Computed values

* CuGaGe (110) (#216), d<sub>slab</sub> = 6.1 Å: r2SCAN+SOC D(E) averaged from about 0.2 eV below to about 0.2 eV above E<sub>F</sub> 0.496 states/eV per atom